First-principles data

According to HSE06, a (110)-oriented surface of Nb<sub>4</sub>N<sub>5</sub> (I4/m, #87) (4.8 Å thick layer) has a DOS near E<sub>F</sub> (about ±0.2 eV) of 0.238 states/eV per atom. According to r²SCAN, Sn<sub>4</sub>Cd<sub>2</sub>Pb<sub>2</sub>Te<sub>3</sub>S<sub>5</sub> (Cm, #8) (remark: doubtful: it includes the strain energy of another functional's geometry) has a formation energy per atom of -0.43 eV per atom. According to LDA, a (100)-oriented surface of Cu<sub>3</sub>VO<sub>6</sub> (Cmc2<sub>1</sub>, #36) (7.9 Å thick layer) has a DOS near E<sub>F</sub> (about ±0.2 eV) of 0.596 states/eV per atom, a spin polarization near the Fermi level of 2.78 % and a largest local magnetic moment (spin contribution) of 0.468 Bohr magnetons. At the vdW-DF2 level, ruthenium incorporated on the cobalt sublattice in Al<sub>3</sub>CoSc<sub>4</sub> (P4/mmm, #123) (on 1 of 4 sublattice sites) shows a DOS near E<sub>F</sub> (about ±0.4 eV) of 0.499 states/eV per atom, a spin polarization near the Fermi level of 9.79 %, a total spin moment per cell of 1.869 Bohr magnetons and a largest local magnetic moment (spin contribution) of 0.906 Bohr magnetons. At the LDA level, boron incorporated on the carbon sublattice (site 2 of 4) in TiSi<sub>6</sub>C<sub>7</sub> (Imm2, #44) (B doping level: 14.3%) shows a theoretical gap between the highest occupied and lowest unoccupied levels of 0.000 eV. According to HSE06, calcium incorporated on the molybdenum sublattice in A15 trimolybdenum silicide (on 1 of 24 sublattice sites) has a DOS near E<sub>F</sub> (about ±0.4 eV) of 0.384 states/eV per atom. At the r²SCAN+rVV10 level, a neutral Pd-on-Ni antisite (next to 3 Co and 9 Ni) in Co2PdNi6 (C2/m) (36-atom cell) shows a DOS near E<sub>F</sub> (about ±0.4 eV) of 1.021 states/eV per atom, a spin polarization near the Fermi level of -73.00 %, a total spin moment per cell of 33.92 Bohr magnetons and a largest local magnetic moment (spin contribution) of 2.050 Bohr magnetons. At the HSE06 level, Li substituting for Si in Fe5Si3 (P63/mcm) (1 in 12) shows a DOS near E<sub>F</sub> (about ±0.4 eV) of 0.259 states/eV per atom, a spin polarization near the Fermi level of -28.33 %, a total spin moment per cell of 46.74 Bohr magnetons and a largest local magnetic moment (spin contribution) of 3.109 Bohr magnetons. At the HSE06 level, a (100) thin film of Ni<sub>6</sub>Sc<sub>2</sub>Si (approximately 8 Å thick, indexed in the ordered unit cell, with Co on the outermost Ni sites) shows a DOS near E<sub>F</sub> (about ±0.2 eV) of 0.308 states/eV per atom, a spin polarization near the Fermi level of 18.01 % and a largest local magnetic moment (spin contribution) of 1.896 Bohr magnetons. At the PBEsol level, As substituting for Si in LaAg2Si2 (I4/mmm) (1 in 10) shows a DOS near E<sub>F</sub> (about ±0.4 eV) of 0.254 states/eV per atom. According to r²SCAN, V<sub>2</sub>TiC<sub>2</sub> (R-3m, #166) has a DOS near E<sub>F</sub> (about ±0.2 eV) of 0.330 states/eV per atom. According to r²SCAN+D3(BJ), As<sub>4</sub>O<sub>2</sub>SeS<sub>3</sub> (Cm, #8) has a formation energy per atom of -0.47 eV per atom.